At the DFT-PBEsol level, VTaSb2O10 (Cm, no. 8) shows an E_f of -1.9 eV per atom.
At the DFT-PBEsol level, CdHgZn2S4 (R3m) shows an E_f of -0.6 eV per atom.
At the PET-OMat-S (machine-learned potential) level, Ge2Sn4S3Se3 (P2/m, no. 10) shows an E_f of -0.3 eV per atom.
At the SevenNet-0+D3(BJ) (machine-learned potential) level, Al2O3 (R-3, no. 148) shows an E_f of -3.1 eV per atom. As measured, Al2O3 (rhombohedral, R-3c) has a formation enthalpy of -1675.7 kJ/mol (298 K).